* α-quartz O2Si (P3_221), antimony-on-silicon substitution (SbSi), charge 0, spin 1/2, about C1 symmetry, nucleus: O with 1 Si at 1.62 Å and 1 Sb at 1.90 Å, 1.9 Å from the atom with the most spin: PBEsol on HSE06 geometries ¹⁷O isotropic hyperfine coupling constant -39.5 MHz, ¹⁷O anisotropic hfi parameter (A∥ − a)/2 -8.00 MHz, ¹⁷O quadrupole coupling constant -6.11 MHz, Voronoi atomic spin population ρ 0.048 electrons
* amorphous InGaZnO4 of low density (5.53 g/cm³), O atom (bonded to 1 In and 2 Ga; 2.91 Å from the defect) at interstitial H (charge -1; as H on metal; nearest metals In at 1.8 Å, In at 2.3 Å, Ga at 3.2 Å, Zn at 3.5 Å and Ga at 3.5 Å): LAK on r2SCAN geometries (remark: such values missed their lab check; a learned potential made the glass; usually not the lowest form at this charge) C_Q (e²qQ/h) of ¹⁷O 5.04 MHz